DFT results

crystal; case; method; remark; (0/1−) level's depth below the conduction band minimum [eV]; (0/1−) level relative to the valence band maximum [eV]
N on O's site in amorphous InGaZnO4 (cooled at 270 K/ps); at an O site originally bonded to Zn at 1.93 Å, In at 2.06 Å, In at 2.13 Å; HISS; "a learned potential made the glass; not checked against measurements, and a related check on crystals missed; a single hole may be bound too weakly; one site in one model"; 0.04; 3.32